r2SCAN+rVV10 with HSE06 band edges gives P$\bar{1}$ In$_{4}$Sn$_{3}$O$_{12}$(001) on R$\bar{3}$m NaHoS$_{2}$(0001) (remark: 4f levels left out) a valence-band edge of the film above that of the substrate of -2.06 eV and a conduction-band edge of the film above that of the substrate of -2.39 eV.